Simulation summary

CoSi2–Si(001) interface
functional: r2SCAN with HSE06 band edges
remark: this method failed its lab check
n-type barrier height: 0.61 eV
p-type barrier height: 0.51 eV
experimental value: CoSi2 on Si: Schottky barrier for electrons = 0.63 eV (CoSi2 on bulk Si substrate, approximate value), Schottky barrier for holes = 0.43 eV (low-doped p-type)

Ti2Ga–GaN(0001) interface
functional: r2SCAN with HSE06 band edges
remark: this method failed its lab check
n-type barrier height: 0.81 eV
p-type barrier height: 2.34 eV

HfC–diamond(110) interface
functional: r2SCAN with HSE06 band edges
remark: this method failed its lab check
n-type barrier height: 4.20 eV
p-type barrier height: 1.10 eV

ZrB12–AlN(10-10) interface
functional: r2SCAN with HSE06 band edges
remark: this method failed its lab check
n-type barrier height: 1.94 eV
p-type barrier height: 3.67 eV

(110)-oriented MoSi2 contact on (001)-oriented silicon, with tellurium substituted for silicon at the interface, 1.12×10¹⁴ per cm²
functional: HSE
remark: an idealized interface; the same calculation in r2SCAN failed its lab check
Schottky barrier height for electrons, φBn: 0.35 eV
φB,p: 0.80 eV

HfSi2–Si(001) interface, with Sb segregated at the interface
functional: r2SCAN with HSE06 band edges
remark: this method failed its lab check
n-type barrier height: 0.21 eV
p-type barrier height: 0.91 eV

Si0.6Sr0.4O1.6/GaN interface
functional: r2SCAN with hybrid band edges
remark: a learned potential made the glass; this method failed a lab check: barrier for electrons
conduction-edge offset (barrier for electrons): 2.651 eV

Sr5Si3 on Si(001), with segregated Ga
functional: r2SCAN with HSE06 band edges
remark: this method failed its lab check
n-type barrier height: 0.34 eV
p-type barrier height: 0.78 eV

layered boron nitride-type BN(0001) covered by CuAu(101)
functional: r2SCAN+rVV10 with HSE06 band edges
n-type barrier height: 3.41 eV

ZrSiO4(100) covered by Pt3Sn(111)
functional: r2SCAN+rVV10 with HSE06 band edges
n-type barrier height: 2.59 eV

cubic TiC(100) deposited on trigonal Te(10-10)
functional: r2SCAN+rVV10 with HSE06 band edges
remark: this method failed a lab check: a barrier's change between two metals on one substrate
n-type barrier height: 0.41 eV
p-type barrier height: 0.00 eV

Mo2B–ZnO(10-10) interface
functional: r2SCAN with HSE06 band edges
remark: this method failed its lab check
n-type barrier height: 0.02 eV
p-type barrier height: 2.48 eV

orthorhombic V3B4(001) deposited on trigonal MgBe2N2(0001)
functional: r2SCAN+rVV10 with HSE06 band edges
remark: this method failed a lab check: a barrier's change between two metals on one substrate
n-type barrier height: 3.13 eV
p-type barrier height: 2.29 eV

BaF2(111) covered by CuPd(110)
functional: r2SCAN+rVV10 with HSE06 band edges
n-type barrier height: 3.74 eV

Ni3Si–Si(111) interface, with Pt segregated at the interface
functional: r2SCAN with HSE06 band edges
remark: this method failed its lab check
n-type barrier height: 0.67 eV
p-type barrier height: 0.45 eV

polar orthorhombic hafnia-type HfO2(210) covered by Sn(100)
functional: r2SCAN+rVV10 with HSE06 band edges
n-type barrier height: 2.45 eV